Computed values

CsSrTlI6 (space group P312, #149)
functional: GGA-PBEsol
formation energy: -1.19 eV per atom

HfTi2C2N (space group P3m1)
functional: MACE-MPA-0 (machine-learned potential)
formation energy: -1.23 eV per atom

BaCuSi (space group P63/mmc, #194)
functional: HSE06 hybrid DFT
formation energy: -0.25 eV per atom

Ba2FeAg (space group R3m, #160)
functional: GGA-PBEsol
formation energy: 0.25 eV per atom

TaOCl2Br (space group C2/m, #12)
functional: r2SCAN+D3(BJ)
formation energy: -1.98 eV per atom

Mg3PCl3 (space group Pm-3m, #221)
functional: GGA-PBEsol
formation energy: -1.43 eV per atom

Li2SiF6 (space group P-31m)
functional: GGA-PBEsol
formation energy: -3.13 eV per atom
measured: Li2SiF6 (P321): formation enthalpy = -2880 kJ/mol (298.15 K)

MgZn3Si4As8 (space group P1, #1)
functional: GGA-PBEsol
formation energy: -0.19 eV per atom

LaIrZn (space group P-6m2, #187)
functional: LAK
formation energy: -0.68 eV per atom

HfRu2Sb (space group P4/mmm, #123)
functional: r2SCAN meta-GGA
formation energy: -0.48 eV per atom

K2V2Br5Cl (space group Amm2, #38)
functional: r2SCAN+rVV10
remark: not the ground state
formation energy: -1.76 eV per atom

ordered Mg0.4Hg0.6S (space group R-3m, #166)
functional: rev-vdW-DF2
formation energy: -0.66 eV per atom

SrMgCu2Si2 (space group P-3m1, #164)
functional: HSE06 hybrid DFT
formation energy: -0.26 eV per atom

GaAl2BN4 (space group I-42m, #121)
functional: DFT-LDA
remark: doubtful: it includes the strain energy of another functional's geometry
formation energy: -1.26 eV per atom

Al3As2Sb (space group P3m1, #156)
functional: PET-OMat-S+D3(BJ) (machine-learned potential)
formation energy: -0.26 eV per atom

BaCa3ZnTe5 (space group Cm, #8)
functional: PET-OMAD-S+D3(BJ) (machine-learned potential)
formation energy: -1.32 eV per atom

Mo4InC2As (space group P-6m2, #187)
functional: WC
formation energy: -0.12 eV per atom

MgCu4P2 (space group P42/mnm, #136)
functional: HSE06 hybrid DFT
formation energy: -0.29 eV per atom

magnesium sulfate (space group I41/amd, #141)
functional: GGA-PBEsol
formation energy: -2.01 eV per atom
measured: MgSO4 (Cmcm): formation enthalpy = -1284.9 kJ/mol (298 K)

CdBe3S3Se (space group Pmm2, #25)
functional: r2SCAN+D3(BJ)
formation energy: -1.03 eV per atom

Ru2Al3 (space group P-3m1)
functional: PET-MAD-S 1.6 (machine-learned potential)
formation energy: -0.48 eV per atom

Si2SeS2 (space group Cc, #9)
functional: GGA-PBEsol
formation energy: -0.30 eV per atom

TlAlNAs (space group R3m, #160)
functional: BEEF-vdW
formation energy: 0.06 eV per atom

KMg2Cd2As3 (space group R-3m, #166)
functional: mBEEF
formation energy: -0.56 eV per atom

B5Bi2As2Sb (space group R3m)
functional: DFT-LDA
formation energy: 0.48 eV per atom

Sr4Cl3FAt4 (space group I-42m, #121)
functional: rVV10
formation energy: -2.37 eV per atom

TiNbPd2 (space group P4/mmm, #123)
functional: RPA@r2SCAN
formation energy: -0.40 eV per atom

ScReNi4 (space group F-43m, #216)
functional: GGA-PBEsol
formation energy: -0.12 eV per atom

MgCd3HgSeTe4 (space group Cm, #8)
functional: vdW-DF-cx
formation energy: -0.38 eV per atom

NbMo4Pt2Cu (space group P-4m2)
functional: SOGGA11
formation energy: -0.18 eV per atom

SrCuGe (space group P-6m2, #187)
functional: DFT-LDA
formation energy: -0.44 eV per atom

Mg2SiGeSb4 (space group I-4, #82)
functional: AM05
formation energy: -0.02 eV per atom